DFT results

Task: estimate the r2SCAN result for BaIrN in P4₂/mmc, tetragonal.
Answer: magnitude of C_Q(Ir) 1106 MHz and highest-frequency Ir NQR line 554 MHz

Q: What does r2SCAN give for CuAuGa2Se4 in I-42m?
A: The magnitude of C_Q(Au) is 60.8 MHz and the highest-frequency Au NQR line is 30.4 MHz.